Calculated properties

## CaB<sub>2</sub>O<sub>4</sub> (Pna2<sub>1</sub>)
DFT (r2SCAN) results
total magnetic moment per atom: 0.00 μB per atom